Simulation summary

At the r²SCAN+rVV10 level, a surface Y atom (bonded to 5 O, and to N of the adsorbate; 1.1 Å below the adsorbate-free surface's top heavy atom) beside the adsorbed product of the step OH* + aniline → NHPh* + H2O on hydroxylated bixbyite Y2O3(111), with 3.1 bridging OH per nm² (coverage 0.52 per nm²) (remark: the product may have lower forms) shows an Y-O bond length (min) of 2.18 Å, a maximum Y–O bond length of 2.46 Å and a substrate–adsorbate bond distance d(Y–N) of 2.46 Å.